Simulation summary

Q: What does SevenNet-0 (machine-learned potential) give for hexagonal Li$_{2}$NbVSe$_{4}$ [P$\bar{6}$m2]?
A: The formation enthalpy is -1.0 eV atom⁻¹.

Task: estimate the GGA-PBEsol result for a tin-for-iron substitution (SnFe) in cubic Fe$_{3}$Ge [Pm$\bar{3}$m] (16.7% Sn substitution).
Answer: average bond length at the dopant site (12 nearest neighbors) 2.630 Å and atomic volume change ΔΩ/Ω$_{0}$ 4.934 %